Calculated properties

Crystal  System  Method  Remark  O–N bond distance [Å]  Maximum harmonic wavenumber ν̃_max of the defect atoms, host held fixed [1/cm]  Bader charge on that O atom [e]  Bader charge on that N atom [e]
N_O in low-density a-InGaZnO$_{4}$ (5.53 g/cm³)  charge +1, as N bonded to an O, with O bonded to Zn at 1.95 Å, In at 2.12 Å, and N bonded to Zn at 1.96 Å, Zn at 1.98 Å, In at 2.10 Å  r2SCAN  a learned potential made the glass  1.493  841  -0.87  -0.87
N_O in amorphous Ga-Zn oxide (Ga:Zn = 1:2)  charge +1, as N bonded to an O, with O bonded to Zn at 1.96 Å, Zn at 2.00 Å, Ga at 2.34 Å, and N bonded to Ga at 1.85 Å, Zn at 1.93 Å, Zn at 2.17 Å  r2SCAN  a learned potential made the glass  1.580  733  -0.92  -0.92
N_O in amorphous Ga-Zn oxide (Ga:Zn = 1:5)  charge +1, as N bonded to an O, with O bonded to Zn at 1.96 Å, Zn at 2.02 Å, and N bonded to Ga at 1.89 Å, Ga at 1.90 Å, Zn at 2.20 Å  r2SCAN  a learned potential made the glass; the holes would rather be in the valence band  1.548  801  -0.89  -0.97
N_O in amorphous In-Ga-Zn-O (In:Ga:Zn = 4:1:1)  charge +1, as N bonded to an O, with O bonded to In at 2.14 Å, In at 2.24 Å, and N bonded to Ga at 1.91 Å, Zn at 2.08 Å, In at 2.27 Å  r2SCAN  a learned potential made the glass  1.537  773  -0.91  -0.91
N on O's site in amorphous In-Ga oxide (In:Ga = 1:1)  charge +1, as N bonded to an O, with O bonded to Ga at 1.95 Å, In at 2.17 Å, and N bonded to Ga at 1.91 Å, Ga at 1.93 Å, In at 2.18 Å  r2SCAN  a learned potential made the glass  1.570  781  -0.85  -1.00
N_O in amorphous Ga-Zn oxide (Ga:Zn = 1:1)  charge +1, as N bonded to an O, with O bonded to Zn at 1.97 Å, Zn at 2.09 Å, and N bonded to Zn at 1.86 Å, Ga at 1.92 Å, Zn at 1.97 Å  r2SCAN  a learned potential made the glass  1.515  791  -0.84  -0.89
N_O in amorphous In-Ga oxide (In:Ga = 2:1)  charge +1, as N bonded to an O, with O bonded to In at 2.22 Å, In at 2.50 Å, and N bonded to Ga at 2.05 Å, In at 2.16 Å, In at 2.32 Å  r2SCAN  a learned potential made the glass  1.515  755  -0.87  -0.89
N on O's site in amorphous In-Ga-Zn oxide (In:Ga:Zn = 5:1:6)  charge +1, as N bonded to an O, with O bonded to Zn at 1.95 Å, Zn at 2.09 Å, and N bonded to Zn at 1.89 Å, Ga at 1.90 Å, In at 2.22 Å  r2SCAN  a learned potential made the glass  1.491  824  -0.85  -0.89
N_O in amorphous In-Zn oxide (In:Zn = 1:2)  charge +1, as N bonded to an O, with O bonded to In at 2.15 Å, In at 2.23 Å, In at 2.58 Å, and N bonded to Zn at 1.94 Å, In at 2.15 Å, In at 2.20 Å  r2SCAN  a learned potential made the glass  1.531  751  -0.90  -0.85
N on O's site in amorphous In-Ga-Zn oxide (In:Ga:Zn = 4:2:3)  charge +1, as N bonded to an O, with O bonded to Zn at 1.93 Å, Zn at 2.12 Å, and N bonded to Zn at 1.92 Å, In at 2.09 Å, In at 2.29 Å  r2SCAN  a learned potential made the glass  1.538  752  -0.86  -0.90
N_O defect in amorphous Ga$_{2}$O$_{3}$  charge +1, as N bonded to an O, with O bonded to Ga at 1.87 Å, and N bonded to Ga at 1.92 Å, Ga at 1.98 Å, Ga at 2.00 Å  r2SCAN  a learned potential made the glass  1.500  825  -0.83  -0.94
N on O's site in amorphous Ga-Zn oxide (Ga:Zn = 2:1)  charge +1, as N bonded to an O, with O bonded to Ga at 1.86 Å, Zn at 2.09 Å, and N bonded to Ga at 1.91 Å, Ga at 1.99 Å, Ga at 2.07 Å  r2SCAN  a learned potential made the glass  1.515  839  -0.90  -0.95